## tetragonal ordered Mn<sub>3</sub>Si<sub>0.5</sub>Ge<sub>0.5</sub>C [No. 121]
hybrid DFT (HSE06) results
remark: doubtful
volume: 14.1 Å³ per atom

## CoCu3 [P-6m2]
DFT (PBEsol) results
volume: 11.1 Å³ per atom

## tetragonal WRu<sub>2</sub>Si [No. 123]
MACE-MPA-0 (machine-learned potential) results
volume: 13.7 Å³ per atom

## monoclinic CdMn<sub>2</sub>Br<sub>6</sub> [No. 12]
r2SCAN+rVV10 results
volume: 27.5 Å³ per atom